{"compound": "trigonal scandium gallium aluminum nitride (ScGa2AlN4)", "space_group": "P3m1", "system": "neutral vacant Al site (Va_{Al}), 32-atom cell, from the pure elements", "method": "SevenNet-0+D3(BJ) (machine-learned potential)", "defect formation energy [eV]": 9.1}
{"compound": "TaNbRu6", "space_group": "C2/m", "system": "neutral Ta vacancy, 32-atom cell, from the pure elements", "method": "DFT (r2SCAN)", "defect formation energy [eV]": 3.9}
{"compound": "cubic aluminum indium nitride (Al3InN4)", "space_group": "Pm-3m", "system": "neutral vacant In site (Va_{In}), 32-atom cell, from the pure elements", "method": "PBE+D3(BJ)", "remark": "doubtful: it includes the strain energy of another functional's geometry", "defect formation energy [eV]": 1.9}
{"compound": "SiSe2", "space_group": "Ibam", "system": "neutral Se interstitial, 48-atom cell, Si-rich", "method": "r2SCAN+D3(BJ)", "remark": "doubtful: it includes the strain energy of another functional's geometry", "defect formation energy [eV]": 1.7}
{"compound": "tetragonal GeHf5N8", "space_group": "I-4", "system": "neutral vacant N site (Va_{N}) (next to 1 Ge and 2 Hf), 28-atom cell, from the pure elements", "method": "DFT (PBE)", "defect formation energy [eV]": 2.7}
{"compound": "Ag2AlGaS4", "space_group": "I-4", "system": "neutral Ga vacancy, 32-atom cell, from the pure elements", "method": "r2SCAN+D4", "remark": "doubtful: it includes the strain energy of another functional's geometry", "defect formation energy [eV]": 5.1}
{"compound": "rhombohedral GeSb2Se2Te2", "space_group": "R3m", "system": "neutral Sb self-interstitial (Sb_{i}), 28-atom cell, from the pure elements", "method": "r2SCAN+rVV10", "defect formation energy [eV]": 2.2}
{"compound": "HfTe5", "space_group": "Cmcm", "system": "neutral Te vacancy (next to 1 Hf and 5 Te), 36-atom cell, Te-rich", "method": "r2SCAN+D3(BJ)", "remark": "doubtful", "defect formation energy [eV]": 1.0}
{"compound": "monoclinic Ga3AlN2P2", "space_group": "Cm", "system": "neutral H in an interstitial position (H_{i}), 32-atom cell, from the pure elements", "method": "PET-OMat-S (machine-learned potential)", "defect formation energy [eV]": 0.1}
{"compound": "tetragonal lithium titanium oxide (Li3Ti8O16)", "space_group": "P-4m2", "system": "neutral vacant O site (Va_{O}) (site 2 of 4), 27-atom cell, from the pure elements", "method": "DFT (PBE)", "remark": "doubtful: it includes the strain energy of another functional's geometry", "defect formation energy [eV]": 5.5}
{"compound": "trigonal GeSi3C3Sn", "space_group": "P3m1", "system": "neutral vacant C site (Va_{C}) (next to 1 Si), 32-atom cell, from the pure elements", "method": "DFT (PBE)", "remark": "doubtful", "defect formation energy [eV]": 0.2}
{"compound": "cubic Al4Sb3P", "space_group": "P-43m", "system": "neutral Al self-interstitial (Al_{i}), 32-atom cell, from the pure elements", "method": "DFT (PBE)", "remark": "doubtful: it includes the strain energy of another functional's geometry", "defect formation energy [eV]": 1.9}